First-principles data

Formula & Space group & System & Functional & Remark & Result \\
\hline
ordered Hf$_{0.5}$Zr$_{0.5}$O$_2$ & Pc, no. 7 & vacant Hf site (Va$_{Hf}$), ordered alloy structure & PBE0 & v_Hf(0) can rearrange into a lower defect; the host may rearrange around v_Hf(0); the host may rearrange around v_Hf(-1); v_Hf can rearrange into a lower defect & transition level above valence band (0/-1) 1.94 eV \\
AgGaMgSe$_3$ & Cm, no. 8 & - & r²SCAN+rVV10 with HSE06 band edges & - & p type limit above valence band 0.08 eV; n type limit below conduction band 0.22 eV \\
La$_2$Mg$_6$Y & P6/mmm, no. 191 & (0001) slab, terminated by half a plane of La$_2$Y over 6 Mg & DFT-r2SCAN & - & outer atoms move out from slab middle (La) -0.10 Å; outer atoms move out from slab middle (Y) -0.22 Å \\
S$_4$SiSr$_2$ & P2$_1$/m, no. 11 & vacant Si site (Va$_{Si}$) & r²SCAN with HSE06 band edges & further charges may be stable; By its imaginary polar vibration the perfect crystal would distort at 0 K, and these numbers are for the undistorted form & emission width at 300 K (hole capture at charge -4) 0.51 eV \\
AlAs$_2$K$_3$ & P-1, no. 2 & vacant As site (Va$_{As}$), 2i site, fractional coordinates 0.13, 0.91, 0.54, growth regime where this defect forms most readily & r²SCAN+rVV10 with HSE06 band edges & further charges may be stable & formation energy with Fermi level in mid gap 0.73 eV \\
N$_2$SeZr$_2$ & P6$_3$/mmc, no. 194 & (10-10) slab, terminated by half a plane of Se over ZrN, from the bulk band edges & DFT-r2SCAN & - & ionization energy 5.26 eV \\
Ag2HgSiSe2S2 & C2 & (100) surface, ending in half a plane of Ag over Se & DFT-r2SCAN & - & tensile surface stress averaged over directions -0.1 N/m \\
Co2ZnGa & I4/mmm & (001) surface, ending in half a plane of Co over ZnGa & DFT-r2SCAN & - & moment within spheres of topmost atoms (Co) 1.82 μB \\